[HSE06] cadmium indium aluminum telluride (CdInAlTe4) (No. 82): calculated bandgap energy = 2.1 eV
[r2SCAN+U] lead titanium oxide (Pb2Ti3O8) (No. 12): calculated bandgap energy = 2.2 eV
[G0W0 with spin-orbit coupling] silver cadmium gallium telluride (AgCdGaTe3) (No. 8): calculated bandgap energy = 0.7 eV
[HSE06] copper scandium oxide (Cu2Sc2O5) (No. 33): calculated bandgap energy = 3.5 eV